Task: estimate the r2SCAN result for ZrZnCuIn (F-43m).
Answer: mass density 8.154 g/cc, average nearest-neighbour interatomic distance 2.809 angstrom, unit-cell parameter a 6.486 angstrom and average of the 8 shortest interatomic distances from the Zn site 2.809 angstrom